{"formula": "chalcopyrite-type ZnSiP2 (1 1 0) surface", "case": "9.6 Å film", "xc": "PBE", "specific surface energy [J m-2]": 0.82}
{"formula": "rutile-type CoF2 (1 0 0) surface", "case": "11.5 Å film", "xc": "PBEsol", "conduction band minimum below the vacuum level [eV]": 5.76}
{"formula": "YAlGe", "sg": "Cmcm", "case": "(010) surface, 15.5 Å film", "xc": "PBE", "work function Φ [eV]": 2.48}
{"formula": "hexagonal close-packed Zr (11-20) surface", "case": "6.4 Å film", "xc": "r2SCAN+rVV10", "remark": "doubtful: it includes the strain energy of another functional's geometry", "specific surface energy [J m-2]": 1.97, "experiment": "Zr (α (hcp), P63/mmc): mean surface energy 1.9 J/m²"}
{"formula": "SnGe3Si2N8", "sg": "Pm, #6", "case": "neutral Sn_Ge defect (site 1 of 3), 42-atom cell, from the pure elements", "xc": "r2SCAN", "ΔEf [eV]": 0.83}
{"formula": "WMo", "sg": "Cmmm, #65", "xc": "LDA", "density of states within about 0.2 eV of the Fermi energy [states/eV per atom]": 0.541}
{"formula": "AgBiPCl", "sg": "R3m, #160", "xc": "PBEsol+D3", "ΔHf [eV atom⁻¹]": -0.26}
{"formula": "ZrSn2PtSe8", "sg": "P2/m, #10", "case": "two-dimensional crystal, 1 layer", "xc": "r2SCAN+D3(BJ)", "ΔHf [eV atom⁻¹]": -0.60}
{"formula": "Sn2Ge4SeSTe4", "sg": "Pm, #6", "xc": "rSCAN", "remark": "doubtful: it includes the strain energy of another functional's geometry", "energy relative to the composition-weighted average of SnGe2SeTe2 and SnGe2STe2 in their P3m1 forms [meV per atom]": -0.041}
{"formula": "fcc Ca (1 1 0) surface", "case": "7.8 Å film", "xc": "PBE+D3(BJ)", "specific surface energy [J m-2]": 0.66}
{"formula": "PtNiGeSi (0 1 0) surface", "sg": "P2_1/m, #11", "case": "7.2 Å film", "xc": "PBE", "work function Φ [eV]": 4.70}
{"formula": "AlBN2 (11-20) surface", "sg": "P3m1, #156", "case": "5.7 Å film", "xc": "HSE06@PBE", "conduction band minimum below the vacuum level [eV]": 2.41}
{"formula": "CoZn (10-10) surface", "sg": "P6/mmm, #191", "case": "11.3 Å film", "xc": "PBE", "specific surface energy [J m-2]": 1.29}
{"formula": "GaAl3Sb4", "sg": "P1, #1", "case": "neutral Sb_Al defect (site 3 of 3), 32-atom cell, from the pure elements", "xc": "MACE-MPA-0 (machine-learned potential)", "ΔEf [eV]": 1.14}
{"formula": "ScInN2 (11-20) surface", "sg": "R-3m, #166", "case": "4.9 Å film", "xc": "PBE", "work function Φ [eV]": 3.89}
{"formula": "Sc4Al3GaO12", "sg": "R3", "xc": "PBE", "remark": "doubtful: it includes the strain energy of another functional's geometry", "ΔHf [eV atom⁻¹]": -3.03}